Simulation summary

crystal & space group & theory & permittivity at 633 nm (ε1) & permittivity at 633 nm (ε2) \\
\hline
NiHg & No. 221 & r2SCAN & -1.7 & 9.4 \\